Simulation summary

Formula & Case & Method & Remark & Result \\
\hline
amorphous 3:1:1 indium-gallium-zinc oxide & O atom (bonded to 2 In, 1 Ga and 1 Zn; 2.76 Å from the defect) at interstitial H (charge -1; as H on metal; nearest metals Zn at 1.7 Å, In at 1.8 Å, Zn at 2.8 Å, Ga at 3.1 Å and In at 3.2 Å) & HSE06 on r2SCAN geometries & such values missed their lab check; a learned potential made the glass; usually not the lowest form at this charge & ¹⁷O quadrupole coupling C_Q (eQV_zz/h) 2.62 MHz \\
melt-quenched amorphous InGaZnO4 (quench rate 3 K/ps) & O atom (bonded to 1 In, 1 Ga and 2 Zn at 1.92 to 2.23 Å), defect-free, quenched sample 6 & HSE06 on r2SCAN geometries & such values missed their lab check; a learned potential made the glass & ¹⁷O quadrupole coupling C_Q (eQV_zz/h) 3.16 MHz \\
amorphous indium-zinc oxide (1:1 In:Zn) & O atom (bonded to 1 In and 3 Zn; 3.52 Å from the defect) at interstitial H (charge -1; as a hydroxyl; nearest metals Zn at 2.5 Å, Zn at 2.7 Å, In at 2.8 Å, In at 2.8 Å and In at 3.0 Å) & LAK on r2SCAN geometries & such values missed their lab check; a learned potential made the glass; it may ionize in a larger cell; metals trap two of the electrons, and in HSE06 such forms are almost never as stable as charge +1 & ¹⁷O quadrupole coupling C_Q (eQV_zz/h) -3.10 MHz \\
amorphous In-Ga-Zn oxide (In:Ga:Zn = 2:3:1) & O atom (bonded to 1 Ga and 2 Zn; 1.49 Å from the defect) at interstitial H (charge -1; as a hydroxyl; nearest metals Ga at 2.1 Å, Ga at 2.3 Å, In at 2.4 Å, Zn at 2.7 Å and Zn at 3.2 Å) & r²SCAN & such values missed their lab check; a learned potential made the glass; the structure isn't a minimum in HSE06; metals trap two of the electrons, and in HSE06 such forms are almost never as stable as charge +1; the sign means little, as η is near 1 & ¹⁷O quadrupole coupling C_Q (eQV_zz/h) -2.21 MHz; asymmetry parameter of the nuclear quadrupole interaction 1 \\
amorphous In-Ga-Zn oxide (In:Ga:Zn = 3:1:2) & O atom (bonded to 2 In and 2 Zn; 3.25 Å from the defect) at an O vacancy (charge 0; the missing O was bonded to 3 In and 1 Ga; nearest metals In at 1.5 Å, Ga at 1.8 Å, In at 2.3 Å, In at 2.4 Å and Zn at 3.0 Å) & HSE06 on r2SCAN geometries & such values missed their lab check; a learned potential made the glass; it may ionize in a larger cell & ¹⁷O quadrupole coupling C_Q (eQV_zz/h) 1.69 MHz \\
amorphous indium-gallium oxide (2:1 In:Ga) & O atom (bonded to 2 In and 1 Ga; to 3 In and 1 Ga without the defect; 2.88 Å from the defect) at an O vacancy holding two H (charge 0; as two H on metals; the missing O was bonded to 2 In and 1 Ga; nearest metals Ga at 1.9 Å, In at 2.0 Å, In at 2.1 Å, In at 3.4 Å and In at 3.8 Å) & HSE06 on r2SCAN geometries & such values missed their lab check; a learned potential made the glass; the structure isn't a minimum in HSE06; includes a lasting rearrangement of the glass & ¹⁷O quadrupole coupling C_Q (eQV_zz/h) 5.13 MHz \\
amorphous Ga-Zn oxide (Ga:Zn = 1:2) & O atom (bonded to 2 Ga and 1 Zn; 2.92 Å from the defect) at an O vacancy (charge +2; the missing O was bonded to 3 Zn; nearest metals Zn at 2.1 Å, Zn at 2.7 Å, Zn at 2.7 Å, Ga at 3.2 Å and Zn at 3.3 Å) & r²SCAN & such values missed their lab check; a learned potential made the glass; includes a lasting rearrangement of the glass & ¹⁷O quadrupole coupling C_Q (eQV_zz/h) 4.73 MHz; asymmetry parameter of the nuclear quadrupole interaction 0.44 \\
amorphous 3:2:1 indium-gallium-zinc oxide & O atom (bonded to 2 In, 1 Ga and 1 Zn; 2.58 Å from the defect) at an O vacancy holding one H (charge +1; as H on metal; the missing O was bonded to 1 In, 2 Ga and 1 Zn; nearest metals Ga at 1.9 Å, In at 2.4 Å, Zn at 2.5 Å, Ga at 2.6 Å and Ga at 3.5 Å) & LAK on r2SCAN geometries & such values missed their lab check; a learned potential made the glass & ¹⁷O quadrupole coupling C_Q (eQV_zz/h) 1.54 MHz \\